{"compound": "Co2Fe3", "space_group": "P-3m1, #164", "system": "under biaxial strain of -3% in the (0001) plane", "method": "DFT (PBEsol)", "strain normal to the (0001) plane [%]": 2.715}
{"compound": "AlCr6P", "space_group": "Pm-3, #200", "method": "r²SCAN+rVV10", "density of states within about 0.2 eV of the Fermi level [states/eV per atom]": 0.614}
{"compound": "B5PAs4", "space_group": "R3m", "method": "r2SCAN meta-GGA", "lattice constant a [Å]": 3.349, "lattice constant c [Å]": 41.03, "density [g/cm³]": 4.808, "mean distance to the nearest neighbour [Å]": 2.033}
{"compound": "Li3TaNb2Co3Al3", "space_group": "Cc", "method": "SevenNet-0 (machine-learned potential)", "bulk modulus [GPa]": 138}
{"compound": "Al3Cu5Ni4", "space_group": "P3m1, #156", "method": "rMS-RPBEl", "remark": "doubtful: it includes the strain energy of another functional's geometry", "formation energy [eV/atom]": -0.30}
{"compound": "Mg4CdZnS6", "space_group": "P2/m", "method": "DFT (PBEsol)", "transverse speed of sound in a polycrystal [km/s]": 3.595, "elastic Debye temperature [K]": 457.4}
{"compound": "NbScO4", "space_group": "P-4m2, #115", "method": "WC", "remark": "doubtful: it includes the strain energy of another functional's geometry", "formation energy [eV/atom]": -3.15}
{"compound": "Ag4Li", "space_group": "Immm, #71", "method": "optB86b-vdW", "density of states within about 0.2 eV of the Fermi level [states/eV per atom]": 0.265}